* ScTi4N4 in #87: DFT (r2SCAN) surface energy γ of the lowest-energy face in its most stable termination at the nitrogen-rich limit 1.61 J/m2, electron work function for the energetically most favorable surface orientation and termination in the nitrogen-rich limit 2.94 eV